Formula	Symmetry	System	Theory	Remark	Result
Sb-doped InGaZnO₄ (R3m, 11.1% of Zn sites substituted, 1.4×10²¹ cm⁻³)	-	ordered uncharged dopants of point symmetry m, crystal with separate gallium and zinc layers, r2SCAN-optimized lattice of the undoped material, spin-orbit effects ignored	DFT (r2SCAN)	not checked against measurements; another form is close in energy, and other methods may prefer it; one dopant per cell can't show mixed charge states	free-electron-to-donor ratio n/N_D 1
α-cristobalite SiO₂(101) with a single-silanol density of 4.9 nm⁻²	-	reaction Zn-O-H* + ZnEt2 → Zn-O-ZnEt* + C2H6 (next cycle's ligand exchange; following O-H* + ZnMe2 → O-ZnMe* + CH4 and then O-ZnMe* + H2O → O-Zn(OH)* + CH4; the grafted Zn is bonded to one O and one OH of the surface), 1.63 nm² supercell	transition-state theory on HSE06-D3(BJ)//r2SCAN+rVV10 with a ωB97M-V cluster correction	r2SCAN+rVV10 missed its lab check on barriers; a barrierless path may exist; the reference surface relaxed to a lower form	log10(r/s⁻¹) per free site from the gas at 1 Torr and 100 °C -7.2; log10(r/s⁻¹) per free site from the gas at 1 Torr and 200 °C -5.5; log10(r/s⁻¹) per free site from the gas at 1 Torr and 300 °C -4.4; log10(r/s⁻¹) per free site from the gas at 1 Torr and 400 °C -3.6; log10 of the first-order rate constant in s⁻¹ for barrier crossing from the adsorbed state at 100 °C -3.5; log10 of the first-order rate constant in s⁻¹ for barrier crossing from the adsorbed state at 200 °C 0.0
amorphous In-Zn-O with In:Zn = 1:1	-	O atom (bonded to 3 In and 1 Zn at 2.04 to 2.28 Å), quenched, defect-free, sample ID 7	LAK on r2SCAN geometries	such values missed their lab check; a learned potential made the glass	NQCC C_Q for ¹⁷O 2.09 MHz
individual platinum adatom on the surface of monolayer 1T-HfS₂	-	-	rev-vdW-DF2	the same calculation in r2SCAN+rVV10 missed its lab check on metal adatoms	E_ads (vs. isolated atom, negative = bound) -4.610 eV
bare monoclinic HfO2(001)	-	ordered monolayer of the sulfonic acid C10H5F17O3S (R-SO3H → RSO3* + H*, R = 1H,1H,2H,2H-perfluorodecyl, H* on a surface anion)	optB88-vdW on rev-vdW-DF2 geometries	not checked against measurements; the surface may rebuild to a lower form; a small difference, which magnifies errors; at one density or more, includes a rearrangement of the surface	differential reaction energy per molecule from 1.90 to 2.53 molecules/nm² (negative = favorable) -3.8 eV; differential reaction energy per molecule from 2.53 to 3.79 molecules/nm² (negative = favorable) -4.2 eV
the aqueous cleavage of the Si-O bond of Si(OH)3-OSi(CH3)3 (a cluster model of a silylated oxide or low-k film) by HF	-	3 further explicit waters, etchant at 1 mol/L, associative path	r2SCAN-D4/SMD//B3LYP-D4	this method missed its lab check; the change with temperature is unreliable	log10 of the Eyring rate constant per bond (s⁻¹) at 80 °C and 1 M etchant 3.2
gaseous MoCl(NCMe)2	-	name: bis(acetonitrile)chloromolybdenum	PBE0-D3(BJ)//ωB97X-D3(BJ)	not checked against measurements	vertical ionization energy 7.71 eV; adiabatic ionization energy (rearranged cation) 6.70 eV; VEA 0.93 eV; vertical electron detachment energy of the anion 1.71 eV
Ru(0001) without adsorbates	-	one impact of a neutral 50 eV Ar atom, θ_i = 0°, aim point 0.1 Å off the centre of the largest gap between the top atoms, impact parameters 1.46 Å and 1.58 Å to two Ru atoms at the top, T = 0 K	r2SCAN molecular dynamics	one trajectory, not a mean	final E_k(remaining atoms) at t = 700 fs 6.65 eV; increase in potential energy at the end of the 700 fs run 9.19 eV; final energy loss to the surrounding solid through damping after 700 fs 29.13 eV
cleavage of AlClI* into AlI* and Cl* on the Al/Cu-terminated (101) surface of θ-phase CuAl₂	-	-	rev-vdW-DF2	this method puts whole depositions too far uphill	surface reaction energy ΔE, each adsorbate in its own cell -0.02 eV
beta-N₄Si₃	P6₃/m	Pt_{Si}, in the q = -2 charge state	DFT (r2SCAN)	the ground state's spin is unsure	N Bader charge (one atom, 1.9 Å from the defect center) -1.93 e; Bader charge of one N atom 2.0 Å from the defect center (lower value of the 2 types at that distance) -1.99 e; Bader charge of one N atom 2.0 Å from the defect center (higher value of the 2 types at that distance) -1.90 e; N Bader charge (one atom, 2.3 Å from the defect center) -2.17 e; Si Bader charge (one atom, 2.4 Å from the defect center) 3.06 e; Si Bader charge (one atom, 2.9 Å from the defect center) 3.08 e
amorphous Ga-Zn-O with Ga:Zn = 2:1	-	O atom (neighbours Ga at 1.92 Å (which has 4 O), Zn at 1.95 Å (3 O), Zn at 2.00 Å (4 O), Ga at 2.12 Å (5 O); 2.38 Å from the defect) at an O vacancy holding two H (charge 0; as two H on metals; the missing O was bonded to 2 Ga and 1 Zn; nearest metals Ga at 2.0 Å, Zn at 2.0 Å, Ga at 2.3 Å, Ga at 3.2 Å and Ga at 3.2 Å)	HSE06 ΔSCF on r2SCAN geometries	not checked against measurements; a learned potential made the glass	O 1s XPS binding energy shift vs. the mean over O atoms in the defect-free film 0.49 eV
Si-O bond scission in Si(CH₃)₂(OH)-OSi(OH)₃ (low-k SiCOH cluster model) by aqueous F⁻ in the presence of NH₄⁺	-	associative mechanism, 3 additional explicit waters, preformed etchant complex at 1 mol/L	ωB97M-V/SMD//B3LYP-D4	this method missed its lab check	reactant complex (RC) electronic energy relative to infinitely separated reactants -71.5 kJ mol⁻¹; electronic energy change from the separated reactants to the first transition state (forming the Si-F bond) -9.5 kJ mol⁻¹; electronic energy of the intermediate adduct with respect to the isolated reactants -30.6 kJ mol⁻¹; electronic energy of the second transition state (Si–O bond breaking with hydrogen transfer) with respect to the isolated reactants -2.3 kJ mol⁻¹; ΔE_el(separated reactants → product complex) -38.5 kJ mol⁻¹
amorphous indium gallium zinc oxide with an atomic ratio of In:Ga:Zn = 2:2:1	-	O atom (neighbours Zn at 1.91 Å (which has 4 O), Zn at 1.95 Å (5 O), In at 2.05 Å (5 O)), quench 5, defect-free, rearranged to lower energy, 1 eV broadening, energies calibrated to expt. ZnO peak	r2SCAN with a full core hole	not checked against measurements; a learned potential made the glass	O K-edge absorption cross section at the 1st of 4 peaks 0.55 Mb; O K-edge absorption cross section at the 2nd of 4 peaks 0.89 Mb; O K-edge absorption cross section at the 3rd of 4 peaks 0.75 Mb; photoabsorption cross-section σ at O K-edge peak 4 of 4 0.61 Mb
SiMe3(NMe2) adsorbed on hydroxylated α-Al2O3(1-102), with 4.1 terminal OH and 4.1 bridging OH per nm²	-	coverage 0.82 per nm², intact	HSE06-D3//r2SCAN+rVV10	not checked against measurements	E_slab+ads − E_slab − E_ads,free -0.90 eV
β-Ga₂O₃(010) fluorinated with 2.9 terminal F and 8.7 bridging F per nm²	-	Cl atom (bonded to 2 Ga of the surface) of reacted HfCl4 (split into Cl3Hf (on F and Ga) and Cl (on Ga)), areal coverage of 0.73 per square nanometer	r2SCAN ΔSCF on r2SCAN+rVV10 geometries	its lab check passed, but had no case like this; the surface is metastable, as it has a lower form; other products may be lower	E_B(Cl 2p3/2) (adsorbate-free surface E_vac = 0, calibrated to one experimental line) 205.97 eV
amorphous In-Ga-Zn oxide (In:Ga:Zn = 1:3:6)	-	O atom (bonded to 1 Ga and 2 Zn; 3.19 Å from the defect) at an O vacancy holding one H (charge +1; as H on metal; the missing O was bonded to 1 Ga and 2 Zn; nearest metals Zn at 1.8 Å, Ga at 1.8 Å, Ga at 2.8 Å, Zn at 2.9 Å and Zn at 3.4 Å)	HSE06 on r2SCAN geometries	such values missed their lab check; a learned potential made the glass	NQCC C_Q for ¹⁷O 5.27 MHz